DFT results

compound, symmetry, case, method, remark, result
gas-phase reaction Ir(MeCp)(C2H4)2 → Ir(MeCp)(C2H4) + C2H4, -, -, ωB97M(2)//PBE0-D3(BJ), not checked against measurements, BDE_298 211.3 kJ/mol
W, Im-3m, "Nb on W's site at the 1/2⟨111⟩ screw dislocation, Burgers vector 1/2⟨111⟩, line along ⟨111⟩, one defect per 8.2 Å of line", DFT (PBEsol), -, nearest-neighbor distance of Nb at the dislocation core 2.68 Å; Löwdin atomic charge of Nb at the dislocation core 0.08 e; distance of the lowest-energy site from the dislocation core centre 3.0 Å; percentage excess in Voronoi volume at its preferred site in the pristine core 1.4 %
interstitial O at the Σ3 (112)[1-10] symmetric tilt grain boundary in CsCl-type RuAl, -, 2.29 solute atoms per nm², r2SCAN meta-GGA, -, nearest-neighbour O–Al spacing (minimum) 1.81 Å; nearest-neighbour O–Ru spacing (minimum) 2.19 Å; Q_Bader of solute O -1.50 e; extra boundary-normal displacement of the grains compared with the clean boundary (positive = expansion) 0.09 Å
elemental ruthenium, -, "V_Ru-mediated W_Ru diffusion, path: the lowest for long-range travel", RPBE, a rival form or path lies close; the same calculation in PBEsol missed its lab check, "minimum eigenvalue of ΔPij = Pij(saddle) − ⟨Pij(ground state)⟩, averaged over orientations, P being the elastic dipole tensor (positive for expansion) 0.9 eV; middle principal value of the elastic dipole difference between the transition state and the orientational average of the ground state, positive for expansion 6.2 eV; highest principal value of the activation elastic dipole tensor (saddle point minus orientation-averaged ground state, positive for expansion) 9.7 eV"
dissociation step Al(C5H7O2)* → Al* + C5H7O2* (C5H7O2 = acetylacetonate) on Mo(110), -, acac: acetylacetonate, harmonic transition-state theory on r2SCAN+rVV10//rev-vdW-DF2, the same calculation in rev-vdW-DF2 missed its lab check on barriers; DFT didn't follow the whole path, "lg(k_fwd/s⁻¹) at 200 °C 3.8; lg(k_fwd/s⁻¹) at 300 °C 5.5; lg(k_fwd/s⁻¹) at 400 °C 6.7; log10(k_rev/s⁻¹) at 300 °C, per site at unit coverages 7.2"
"AlN(0001), with three F for every four top Al atoms", -, "Cl atom (bonded to Al of the surface) of reacted SiCl4 (split into Cl3Si (on F) and Cl (on Al)), coverage 1.00 per nm²", r2SCAN ΔSCF on r2SCAN+rVV10 geometries, not checked against measurements; the slab has an unscreened polarization field; other products may be lower, ΔBE(Cl 2p3/2) vs. Cl bonded to Si in SiCl4(g) -1.08 eV; initial-state contribution to the chlorine 2p3/2 chemical shift from chlorine bonded to silicon in SiCl4 vapour 0.51 eV; core-hole screening part of the Cl 2p3/2 CLS relative to Cl bonded to Si in an isolated SiCl4 molecule -1.59 eV
reaction Al(EtCp)I2* → AlI2* + (EtCp)* on Al/Co-terminated CoAl(110), -, -, optB88-vdW//rev-vdW-DF2, "the same calculation in rev-vdW-DF2 missed its lab check; the program warned about an electronic state; the barrier may be far too high, as the path may not begin at the reactant's lowest pose", saddle-point energy with respect to the gaseous reactant -2.46 eV
gaseous TiMeCl, -, name: chloro(methyl)titanium, B2GP-PLYP-D3(BJ)//ωB97X-D3(BJ), not checked against measurements; a ground state's spin is unsure; spin-contaminated, adiabatic electron affinity (EA_a) 0.75 eV; negative-ion vertical detachment energy 0.78 eV
rock salt Al0.67Sc0.33N with Ga on 16.7% of the cation sites, -, "stress-free, one quasi-random Al24Sc16Ga8N48 cell", r2SCAN+rVV10, this method missed its lab check, E − Ewz 175.6 meV per formula unit
*CH2C(CH2)NH2 → *CH2C(CH2)NH + *H on theta-CuAl2(001) (Al-terminated), -, -, RPBE//rev-vdW-DF2, -, activation energy from the adsorbed reactant 1.21 eV
CpNi(η³-C3H5)/SiH2I2 thermal ALD process for NiSi on Ni/Si-terminated NiSi(111), -, "doses: 10 Pa for 2 s then 100 Pa for 10 s, with 5 s purges", a mean-field microkinetic model on r2SCAN+rVV10//rev-vdW-DF2 (worse than guessing on published processes), "this model missed its lab check; the model has no sink for the precursor's carbon, so any that stays limits growth; no growth of NiSi, with solid C favoured; that may be false, as this functional puts deposition too far uphill; not yet steady", net growth per cycle (GPC) of Ni at 200 °C 0.012 atoms/nm²; net growth per cycle (GPC) of Si at 200 °C 0.024 atoms/nm²; net growth per cycle (GPC) of Ni at 400 °C 0.024 atoms/nm²; net growth per cycle (GPC) of Si at 400 °C 0.049 atoms/nm²
clean NiAl(110) slab, -, "surface Al atom (bonded to 6 Ni and 2 Al, and to Cl of the adsorbate; 0.2 Å above the adsorbate-free surface's top heavy atom; one of 2 alike) beside intact adsorbed InCl3, coverage = 1.08/nm2", r2SCAN ΔSCF on r2SCAN+rVV10 geometries, "its lab check passed, but had no case like this; its calibration, in a metal, may not carry over", Al 2p3/2 core-level binding energy relative to EF (calibrated against one experimental peak) 72.90 eV
amorphous 2:1:2 indium-gallium-zinc oxide, -, "In atom (with a share of the trapped electrons; neighbours O at 2.02, 2.08, 2.13 and 2.44 Å; nearest metal Zn at 2.72 Å; 2.02 Å from the defect) at an O vacancy (charge 0; the missing O was bonded to 1 In and 3 Zn; nearest metals Zn at 1.5 Å, Zn at 1.6 Å, In at 2.0 Å, Zn at 3.1 Å and Ga at 3.6 Å)", r2SCAN ΔSCF, not checked against measurements; a learned potential made the glass, In 3d BE shift vs. mean In BE of the defect-free film -0.17 eV
"aqueous conversion of [Ga(H2PO4)2(H2O)4]⁺ (octahedral, singlet, ligand bound by 2 phosphoryl O, protonated at phosphoryl O ×4) to [Ga(H2PO4)(H3PO4)(OH)(H2O)3]⁺ (octahedral, singlet, ligand bound by 2 phosphoryl O, protonated at phosphoryl O ×5)", -, "balanced by liquid water; ligand, in any protonation state: phosphate", ωB97M-V/SMD//B3LYP-D4 with no outer waters, not checked against measurements, standard Gibbs energy difference (products − reactants) at 25 °C 9.8 kJ/mol
reaction of CuCl with SiHCl3 to form Cu(SiCl3) and HCl in the gas phase, -, -, ωB97M-V//ωB97X-D3(BJ), -, ratio of the Eckart tunneling-corrected to the uncorrected rate constant for the highest TS at 100 °C 1; ratio of the Eckart tunneling-corrected to the uncorrected rate constant for the highest TS at 200 °C 1; ratio of the Eckart tunneling-corrected to the uncorrected rate constant for the highest TS at 300 °C 1; ratio of the Eckart tunneling-corrected to the uncorrected rate constant for the highest TS at 400 °C 1
"Si0.5Ge0.5(100)-(2×1), one H on each dimer atom, with 1.6 H nm⁻² subsequently substituted by Br", -, A = 1.23 nm² per surface cell, RPBE//r2SCAN+rVV10, one random arrangement of the alloy; r2SCAN+rVV10 missed its lab check on level shifts, "change in the vacuum level from the unmodified surface, with potentials aligned deep in the slab 0.33 eV"